We ran r²SCAN+rVV10 on rhombohedral VTa3Se8 [R-3m] and found that its layer thickness d (between outermost atomic centres) is 3.25 Å, its single-layer strain on separation from the parent crystal is 0.0 %, its centre-to-centre layer separation in the crystal is 6.38 Å and its shortest interlayer contact is 3.75 Å.

When Mn2TaS6 [C2/m] is calculated with r²SCAN+rVV10, the layer thickness d (between outermost atomic centres) is 3.21 Å, the single-layer strain on separation from the parent crystal is 0.0 %, the centre-to-centre layer separation in the crystal is 5.87 Å and the shortest interlayer contact is 3.48 Å.

We ran r²SCAN+rVV10 on Ta2Mo2O11 [R-3m] and found that its layer thickness d (between outermost atomic centres) is 9.10 Å, its single-layer strain on separation from the parent crystal is 0.4 %, its centre-to-centre layer separation in the crystal is 8.31 Å and its shortest interlayer contact is 3.17 Å.

When triclinic C6H18HgMnN4Sb2Se5 [P-1] is calculated with r²SCAN+rVV10, the layer thickness d (between outermost atomic centres) is 12.80 Å, the centre-to-centre layer separation in the crystal is 11.51 Å and the shortest interlayer contact is 2.55 Å.

We ran r²SCAN+rVV10 on CdCl2 [P-3m1] and found that its layer thickness d (between outermost atomic centres) is 2.89 Å, its single-layer strain on separation from the parent crystal is -0.2 %, its centre-to-centre layer separation in the crystal is 5.83 Å and its shortest interlayer contact is 3.69 Å.

We ran r²SCAN+rVV10 on monoclinic WO8P2 [C2/m] and found that its layer thickness d (between outermost atomic centres) is 7.91 Å, its centre-to-centre layer separation in the crystal is 7.51 Å and its shortest interlayer contact is 2.92 Å.

When Mg2Al2Se4S [P-3m1] is calculated with r²SCAN+rVV10, the layer thickness d (between outermost atomic centres) is 12.55 Å, the single-layer strain on separation from the parent crystal is 0.0 %, the centre-to-centre layer separation in the crystal is 15.91 Å and the shortest interlayer contact is 4.02 Å.

We ran r²SCAN+rVV10 on monoclinic YLaBr6 [C2/m] and found that its layer thickness d (between outermost atomic centres) is 3.88 Å, its centre-to-centre layer separation in the crystal is 5.84 Å and its shortest interlayer contact is 3.91 Å.